We ran HSE06 on the (100) surface of LaNb2Al4 (space group I4/mmm) (10.5 Å film) and found that its average DOS within approximately ±0.2 eV of the Fermi level is 0.486 states/eV per atom.
When a (001) surface slab of CmAs (about 12 Å thick) is calculated with HISS, the average DOS within approximately ±0.2 eV of the Fermi level is 0.055 states/eV per atom, the spin polarization near E_F is 94.21 % and the largest atomic spin magnetic moment is 6.838 μ_B.
We ran PBEsol on a (0001) surface slab of Ag4Cu (about 11 Å thick ({111} on the underlying cubic axes), with Pd for the outermost Ag) and found that its average DOS within approximately ±0.2 eV of the Fermi level is 0.493 states/eV per atom.
We ran PBEsol on tetragonal Ag8Ge (space group I4/mmm) and found that its average DOS within approximately ±0.2 eV of the Fermi level is 0.246 states/eV per atom, its G_VRH is 29.92 GPa, its isotropic Young's modulus in the Voigt–Reuss–Hill (VRH) scheme is 82.59 GPa, its second-order elastic constant C11 is 164.5 GPa, its second-order elastic constant C12 is 74.87 GPa and its second-order elastic constant C13 is 104.1 GPa.
When cubic VCr2Mn (space group F-43m) is calculated with rMS-RPBEl (remark: doubtful), the average DOS within approximately ±0.2 eV of the Fermi level is 0.258 states/eV per atom, the average Fermi velocity is 3.063 10⁵ m/s and the largest atomic spin magnetic moment is 2.663 μ_B.
When hexagonal Mn4GaC2As (space group P-6m2) is calculated with HSE06, the average DOS within approximately ±0.2 eV of the Fermi level is 0.301 states/eV per atom, the spin polarization near E_F is 0.08 % and the largest atomic spin magnetic moment is 2.801 μ_B.
When the (001) surface of Ca4PtAu (space group C2/c) (5.5 Å film) is calculated with r2SCAN, the average DOS within approximately ±0.2 eV of the Fermi level is 0.635 states/eV per atom.
We ran r2SCAN on a (100) surface slab of CaScSe2 (about 8 Å thick ({110} on the underlying cubic axes)) and found that its average DOS within approximately ±0.2 eV of the Fermi level is 0.424 states/eV per atom.
When a (101)-oriented surface of tetragonal TiNb2Ru3 (space group P4/mmm) (11.6 Å film) is calculated with r2SCAN, the average DOS within approximately ±0.2 eV of the Fermi level is 0.607 states/eV per atom.
We ran r²SCAN+SOC on GaB2As2Sb (space group Imm2) and found that its average DOS within approximately ±0.2 eV of the Fermi level is 0.064 states/eV per atom.
We ran PBEsol on the (11-20) surface of VSnO2 (space group R-3m) (6.1 Å film) (remark: doubtful: the cells may be in different spin or electronic states, so their differences needn't come from the stated change) and found that its average DOS within approximately ±0.2 eV of the Fermi level is 0.463 states/eV per atom, its spin polarization near E_F is 34.22 % and its largest atomic spin magnetic moment is 1.217 μ_B.
We ran AM05 on a (11-20)-oriented surface of trigonal Ni2In3 (space group P-3m1) (6.5 Å film) and found that its average DOS within approximately ±0.2 eV of the Fermi level is 0.529 states/eV per atom.
We ran HSE06 on the (100) surface of Ni5Ge (space group C2/m) (14.7 Å film) (remark: doubtful: the run may have ended in a false, metastable or unconverged electronic or spin state) and found that its average DOS within approximately ±0.2 eV of the Fermi level is 0.244 states/eV per atom, its spin polarization near E_F is -7.24 % and its largest atomic spin magnetic moment is 0.898 μ_B.
When a (100)-oriented surface of tetragonal MgZr2Sn (space group I4/mmm) (8.6 Å film) is calculated with HSE06, the average DOS within approximately ±0.2 eV of the Fermi level is 0.693 states/eV per atom.
We ran TM on a (010)-oriented surface of monoclinic Sc3SiSe2 (space group C2/c) (17.2 Å film) and found that its average DOS within approximately ±0.2 eV of the Fermi level is 0.414 states/eV per atom.
When tetragonal Zr3Ti2Zn (space group P4/mmm) is calculated with LDA, the average DOS within approximately ±0.2 eV of the Fermi level is 1.460 states/eV per atom.
When the (110) surface of Y4IrAg3 (space group P4/mmm) (12.4 Å film) is calculated with r2SCAN (remark: doubtful), the average DOS within approximately ±0.2 eV of the Fermi level is 0.692 states/eV per atom.
We ran PBEsol on NbAuAl (space group I4mm) and found that its average DOS within approximately ±0.2 eV of the Fermi level is 0.581 states/eV per atom, its average Fermi velocity is 3.712 10⁵ m/s, its G_VRH is 63.19 GPa, its isotropic Young's modulus in the Voigt–Reuss–Hill (VRH) scheme is 168.6 GPa, its second-order elastic constant C11 is 240.6 GPa and its second-order elastic constant C12 is 129.1 GPa.
When a (100)-oriented surface of orthorhombic Sc2Pt5Zn (space group Pbam) (13.9 Å film) is calculated with WC, the average DOS within approximately ±0.2 eV of the Fermi level is 0.303 states/eV per atom.
When a (10-10)-oriented surface of trigonal SrAgCu2Sb2 (space group P-3m1) (3.8 Å film) is calculated with PBEsol, the average DOS within approximately ±0.2 eV of the Fermi level is 0.452 states/eV per atom.
When a (11-20)-oriented surface of rhombohedral PtAg3 (space group R-3m) (4.2 Å film) is calculated with HSE06, the average DOS within approximately ±0.2 eV of the Fermi level is 0.535 states/eV per atom.
When Ni2H (space group P-3m1) is calculated with r2SCAN, the average DOS within approximately ±0.2 eV of the Fermi level is 1.161 states/eV per atom, the average Fermi velocity is 2.184 10⁵ m/s, the spin polarization near E_F is -68.82 % and the largest atomic spin magnetic moment is 0.390 μ_B.
When a (10-10)-oriented surface of hexagonal Mg2Eu (space group P63/mmc) (16.2 Å film) is calculated with HSE06, the average DOS within approximately ±0.2 eV of the Fermi level is 0.625 states/eV per atom, the spin polarization near E_F is -6.89 % and the largest atomic spin magnetic moment is 7.188 μ_B.
When TaNbN (space group P21/m) is calculated with HSE12, the average DOS within approximately ±0.2 eV of the Fermi level is 0.278 states/eV per atom.
We ran optPBE-vdW on a (110)-oriented surface of monoclinic ScAg8Zn2 (space group C2/m) (7.9 Å film) and found that its average DOS within approximately ±0.2 eV of the Fermi level is 0.462 states/eV per atom.
We ran HSE06 on a (110)-oriented surface of cubic AgAuSn (space group F-43m) (6.8 Å film) and found that its average DOS within approximately ±0.2 eV of the Fermi level is 0.387 states/eV per atom.
We ran HSE06 on a (001)-oriented surface of orthorhombic Ni3Al (space group Pmmn) (12.8 Å film) and found that its average DOS within approximately ±0.2 eV of the Fermi level is 0.430 states/eV per atom.
When a (001)-oriented surface of tetragonal Y3Te2Se (space group I4/mmm) (9.1 Å film) is calculated with r2SCAN, the average DOS within approximately ±0.2 eV of the Fermi level is 0.382 states/eV per atom.
When orthorhombic WMo2Ge6 (space group Fmmm) is calculated with r²SCAN-L, the average DOS within approximately ±0.2 eV of the Fermi level is 0.201 states/eV per atom.
We ran HSEsol on a (110)-oriented surface of tetragonal MnFePtNi3 (space group P4mm) (5.6 Å film) and found that its average DOS within approximately ±0.2 eV of the Fermi level is 0.285 states/eV per atom, its spin polarization near E_F is -31.99 % and its largest atomic spin magnetic moment is 4.229 μ_B.
We ran HSE06 on a (101) surface slab of Fe6Co2N (about 8 Å thick (on the ordered crystal's own axes)) and found that its average DOS within approximately ±0.2 eV of the Fermi level is 0.200 states/eV per atom, its spin polarization near E_F is 11.63 % and its largest atomic spin magnetic moment is 3.108 μ_B.
We ran HSE06 on the (100) surface of ScHf2Si2 (space group P4/mbm) (7.0 Å film) and found that its average DOS within approximately ±0.2 eV of the Fermi level is 0.624 states/eV per atom.